With GGA-PBEsol, we obtain for K3AuC4N4 [R3c] a calculated band gap of 4.46 eV.
Calculations on scandium monogermanide [P2_1/m] with AM05 yield a calculated band gap of 0.00 eV.
With rev-vdW-DF2, we obtain for Mg4Au4Al3Ga [P-43m] a calculated band gap of 0.00 eV.
Calculations on KHI2 [P6_3/mmc] with HSE yield a calculated band gap of 4.74 eV.
Calculations on Sn2PtS3Te3 [P3m1] with optB88-vdW yield a calculated band gap of 0.00 eV.
With GLLB-SC, we obtain for Ca6ZrSe8 [Fm-3m] (-2.25% biaxial strain in the (001) plane) a calculated band gap of 3.14 eV.
Calculations on Mo2Sn3Ge [Fmm2] (using the Mo2Sn3Pb cell parameters) with HSE yield a calculated band gap of 0.00 eV.
With AM05, we obtain for tetrapalladium sulfide [P-42_1c] (uniaxial strain ε = +1.2% along [100]) a calculated band gap of 0.00 eV.
With r²SCAN, we obtain for Cu3SbTe4 [P-43m] a calculated band gap of 0.00 eV.
With r²SCAN+D3(BJ)-ATM, we obtain for KAg3HfSe4 [P-43m] a calculated band gap of 1.55 eV.
Calculations on Ba2CaSb2 [P-3m1] with HSE12s yield a calculated band gap of 0.61 eV.
Calculations on HfTaPt4 [Pmmm] with WC yield a calculated band gap of 0.00 eV.